Formula  Symmetry  Method  Remark  net magnetic moment μ [μ_B/atom]
CuIn3Se5  P1  r2SCAN+rVV10  -  0.0
CaMg15S32Zn16  I-4m2  r2SCANh  -  0.0
Ca2Mg7  R-3m  r²SCAN  -  0.0
MoSb3C8N8H20F24  P1  r2SCAN+rVV10  the magnetic order is undecided  0.0
BeCl4Tl2  Pnma  r2SCAN+rVV10  -  0.0
lanthanum(III) selenite (La2(SeO3)3)  Pnma  r²SCAN  -  0.0
Bi15Nb16O64Y  P1  r²SCAN  -  0.0
Ba3MgO9Sb2  P63/mmc  r²SCAN  -  0.0
sodium metatantalate (NaTaO3)  R3c  r²SCAN  -  0.0
Ni5Zn  Cmmm  r²SCAN  -  0.5
K2PtTe2  Immm  r²SCAN  -  0.0
Cu2In2S5Zn  C2221  HSE  -  0.0
Ca8CrNb7O32  P1  r²SCAN  the magnetic order is undecided  0.0
GeO8Sn3  Immm  r²SCAN  -  0.0
SSb2Se2  R-3m  r2SCAN+rVV10  -  0.0
Hg4Se5Zn  R3m  r2SCANh  -  0.0
F6Mg2Sr  P-31m  r²SCAN  -  0.0
CCe2Si2W2  C2/m  r²SCAN  -  0.0
K2O4Zn3  C2/c  HSE  -  0.0
Ba2N5W2  P21/c  HSE06+D3  -  0.0
Cs2O3Pb  Cmcm  r²SCAN  -  0.0
bismuth magnesium titanate (Bi2MgTiO6)  Pc  r2SCAN+rVV10  -  0.0
Ni16O32RuTi7  P-43m  HSE  the magnetic order is undecided  0.1
LaBiSe  P4/nmm  r²SCAN  -  0.0
As16Be8Ge7Pt  I-4  r²SCAN  -  0.0
Hf7MnN16Sr8  C2/m  r2SCANh  -  0.0
Cd3Mg3Rh2  R3m  r²SCAN  -  0.0
Mo4V3W4  I4/mmm  r²SCAN  -  0.0
Al16CaO64Si16Sr7  P-3  r²SCAN  -  0.0
Mg2Ga2Se3S2  P-3m1  r²SCAN  -  0.0
P2Sn2Sr  R-3m  r²SCAN  -  0.0
InNi2Th  Pmma  r²SCAN  -  0.0